Calculated properties

r2SCAN meta-GGA run on BaTiRuP2 [I-4m2] finished: ε_2^inter(0.5 eV) = 10, ε_2^inter(0.75 eV) = 11, ε_2^inter(1 eV) = 17, ε_2^inter(1.25 eV) = 17, ε_2^inter(1.5 eV) = 15, ε_2^inter(2 eV) = 14
r2SCAN meta-GGA run on Ti2Nb8Mo [C2/m, monoclinic] finished: ε_2^inter(0.5 eV) = 195, ε_2^inter(0.75 eV) = 76, ε_2^inter(1 eV) = 36, ε_2^inter(1.25 eV) = 24, ε_2^inter(1.5 eV) = 19, ε_2^inter(2 eV) = 19
r2SCAN meta-GGA run on HfTa2Mo3 [P4/mmm, tetragonal] finished: ε_2^inter(0.5 eV) = 87, ε_2^inter(0.75 eV) = 41, ε_2^inter(1 eV) = 34, ε_2^inter(1.25 eV) = 28, ε_2^inter(1.5 eV) = 15, ε_2^inter(2 eV) = 13
r2SCAN meta-GGA run on Cu3Al [P4/mmm, tetragonal] finished: ε_2^inter(0.5 eV) = 19, ε_2^inter(0.75 eV) = 3.7, ε_2^inter(1 eV) = 1.6, ε_2^inter(1.25 eV) = 1.0, ε_2^inter(1.5 eV) = 0.78, ε_2^inter(2 eV) = 0.84
r2SCAN meta-GGA run on half-Heusler HfRuSb finished: ε_2^inter(3 eV) = 22, ε_2^inter(5 eV) = 16
r2SCAN meta-GGA run on PdSnSb [P21/c, monoclinic] finished: ε_2^inter(0.5 eV) = 47, ε_2^inter(0.75 eV) = 41, ε_2^inter(1 eV) = 39, ε_2^inter(1.25 eV) = 32, ε_2^inter(1.5 eV) = 36, ε_2^inter(2 eV) = 31
r2SCAN meta-GGA run on Cu4Al [I4/m, tetragonal] finished: ε_2^inter(0.5 eV) = 44, ε_2^inter(0.75 eV) = 38, ε_2^inter(1 eV) = 12, ε_2^inter(1.25 eV) = 5.7, ε_2^inter(1.5 eV) = 3.2, ε_2^inter(2 eV) = 1.5
r2SCAN meta-GGA run on WMo4 [C2/m] finished: ε_2^inter(0.5 eV) = 17, ε_2^inter(0.75 eV) = 21, ε_2^inter(1 eV) = 21, ε_2^inter(1.25 eV) = 19, ε_2^inter(1.5 eV) = 21, ε_2^inter(2 eV) = 30